Y$_2$AlGe$_2$ [Immm]; r²SCAN; ρ$_{calc}$: 5.45 g/cc; formation energy ΔE$_{cp}$ relative to the most competing phases: 5 meV atom⁻¹; cohesive energy (E$_{coh}$): 4.74 eV atom⁻¹; total DOS at the Fermi energy: 0.51 per eV per atom